First-principles data

1. first transition state for cleavage of the Si–O bond in the SiO₂ cluster model SiF₃-OSi(OH)₃ by OH⁻ in aqueous solution, 1 further explicit water, etchant at 1 mol/L, associative path; at this point: Si-O forms and H transfer: ωB97M-V/SMD//B3LYP-D4 Si-O Wiberg bond order (bond to the leaving group) 0.81, intrinsic atomic orbital partial charge on the central silicon atom 2.10 e, q_IAO(leaving O) -1.03 e, WBI(Si–O, forming) 0.14
2. TS3 for Si–O cleavage by H₃PO₄ in the SiO₂ cluster model Si(OH)₃-OSi(OH)₃ in aqueous solution, 2 further explicit waters, etchant at 1 mol/L, associative path; at this point: Si-O breaks: ωB97M-V/SMD//B3LYP-D4 Si-O Wiberg bond order (bond to the leaving group) 0.19, intrinsic atomic orbital partial charge on the central silicon atom 1.92 e, q_IAO(leaving O) -0.88 e
3. aqueous Si–O cleavage intermediate of Si(OH)₃-OSi(OH)₂F (cluster model for SiO₂) with F⁻ as the attacking species, 3 further explicit waters, etchant at 1 mol/L, associative path; at this point: adduct: ωB97M-V/SMD//B3LYP-D4 Si-O Wiberg bond order (bond to the leaving group) 0.55, intrinsic atomic orbital partial charge on the central silicon atom 1.91 e, q_IAO(leaving O) -1.04 e, bond order (Wiberg) of the new Si–F linkage 0.47
4. third intermediate in the aqueous cleavage of the Si-O bond of Si(NH2)3-OSiH3 (a cluster model of silicon oxynitride) by HF with H3PO4, 3 further explicit waters, etchant at 1 mol/L, its parts already together, associative path; at this point: adduct: ωB97M-V/SMD//B3LYP-D4 Si-O Wiberg bond order (bond to the leaving group) 0.75, intrinsic atomic orbital partial charge on the central silicon atom 1.90 e, q_IAO(leaving O) -1.01 e, bond order (Wiberg) of the new Si–F linkage 0.63